r2SCAN+rVV10 with HSE06 band edges predicts that hexagonal AlN (10-10) with a tetragonal Hf3Si2 (111) overlayer (remark: this method failed a lab check: a barrier's change between two metals on one substrate) has an n-type SBH of 2.11 eV and a p-type SBH of 3.53 eV.